{"formula": "YAlO3 (yttrium orthoaluminate)", "sg": "R3m", "xc": "r²SCAN", "computed band gap [eV]": 2.55}
{"formula": "Sc2In3GaN6", "sg": "Cm", "xc": "PET-MAD-S 1.6 (machine-learned potential)", "lowest optical phonon at the zone centre (negative if imaginary) [cm⁻¹]": -115.4}
{"formula": "BaAl4", "sg": "I4/mmm", "case": "under 2 GPa pressure", "xc": "SCAN", "volume [Å³/atom]": 22.6}
{"formula": "Y2Au2MgSn", "sg": "P3m1", "xc": "PET-OMat-S (machine-learned potential)", "shear modulus (Hill average) [GPa]": 21.82, "Young's modulus (Hill average) [GPa]": 58.81, "elastic constant C11 [GPa]": 101.5, "elastic constant C12 [GPa]": 77.35, "elastic constant C13 [GPa]": 43.76, "elastic constant C33 [GPa]": 72.27}
{"formula": "BaPbPBr", "sg": "Pmm2", "xc": "r²SCAN", "lowest optical phonon at the zone centre (negative if imaginary) [cm⁻¹]": -35.85}
{"formula": "Sr2MnVO6", "sg": "P4/mmm", "xc": "PBE", "volume [Å³/atom]": 11.5}
{"formula": "Mg3CTe", "sg": "Pm-3m", "xc": "PET-OMat-S (machine-learned potential)", "volume [Å³/atom]": 18.2}
{"formula": "Li4SnH4", "sg": "I4/m", "xc": "PBE", "remark": "doubtful: it includes the strain energy of another functional's geometry", "formation energy [eV/atom]": -0.16}
{"formula": "Al4N3P", "sg": "P3m1", "xc": "r2SCAN+D3(BJ)", "remark": "doubtful", "density of states within about 0.4 eV of the Fermi level [states/eV per atom]": 0.339}
{"formula": "TiTaSi2", "sg": "P-6m2", "xc": "PBEsol", "volume [Å³/atom]": 15.1}
{"formula": "AlB2-type niobium diboride", "case": "+2% strain applied along the [0001] axis", "xc": "rev-vdW-DF2", "density of states within about 0.2 eV of the Fermi level [states/eV per atom]": 0.349, "mean Fermi velocity [10⁵ m/s]": 8.272}
{"formula": "ordered Zr0.5Ti0.5Pb", "sg": "Pmma", "case": "+2% strain applied along the [100] axis", "xc": "LDA", "density of states within about 0.2 eV of the Fermi level [states/eV per atom]": 0.551, "energy relative to the unstrained cell [meV/atom]": 1.938, "uniaxial stress, positive in tension [GPa]": 1.438}